First-principles data

a (100)-oriented SrGd2O4 surface (space group No. 62) was studied in r²SCAN, where its surface energy γ equals 1.1 J m-2.

Within r²SCAN, a (150)-oriented Ti3GeN surface (space group No. 63) is found to have a surface energy γ of 2.1 J m-2.

a (132)-oriented TmAuAl2 surface (space group No. 63) was studied in r²SCAN, where its surface energy γ equals 1.4 J m-2.

Within r²SCAN, a (0001)-oriented Nd3BiO6 surface (space group No. 148) (remark: may be polar) is found to have a surface energy γ of 1.0 J m-2.

Within r2SCAN+rVV10, a (010)-oriented CdBeS2 surface (space group No. 33) is found to have a surface energy γ of 0.6 J m-2.

The (100) surface of HgCd2Te2Se (space group Cmc21) was studied in r2SCAN+rVV10, where its surface energy γ equals 0.3 J m-2.

The (102) surface of MgZnSn2As4 (space group I-4) was studied in r2SCAN+rVV10, where its surface energy γ equals 0.8 J m-2.

Within r²SCAN, a (100)-oriented LiAu2Si surface (space group No. 62) is found to have a surface energy γ of 0.6 J m-2.

The (010) surface of Sc7CrV8O32 (space group C2) was studied in r²SCAN, where its surface energy γ equals 0.4 J m-2.

Within GGA-PBEsol, a (110)-oriented AlTa2O6 surface (space group No. 136) is found to have a surface energy γ of 0.8 J m-2.

a (01-15)-oriented Mg4NiRh3 surface (space group No. 166) (spin-unpolarized) was studied in r²SCAN, where its surface energy γ equals 1.8 J m-2.

Within r²SCAN, a (111)-oriented MgCuSn surface (space group No. 216) is found to have a surface energy γ of 1.0 J m-2.